## SrLaZnNbO6 (#1)
DFT-r2SCAN results
remark: doubtful
m_e*: 2.60 m_0